We ran r²SCAN on 15R-SiC (R3m) (remark: signs depend on the cell's orientation) and found that its ions' part of the Pockels coefficient (r13) is -0.27 pm/V, its ions' part of the Pockels coefficient (r33) is 0.68 pm/V and its ions' part of the Pockels coefficient (r22) is 0.07 pm/V.